Computed values

RPBE run on Fe_6/TiN(111)-Ti (clean surface, Ti-terminated), unreacted with the surface (remark: the same calculation in r2SCAN+rVV10 missed its lab check; the slab's magnetism may be an artefact; its magnetic state differs between methods) finished: energy of the heaped or upright form less the flat-lying form = 0.34 eV
r2SCAN+rVV10 run on Mo_4/ML-WSe2 (ML = monolayer), unreacted with the surface (remark: this method missed its lab check; rests on an intact structure that is metastable against reacting with the surface) finished: energy of the heaped or upright form less the flat-lying form = -0.32 eV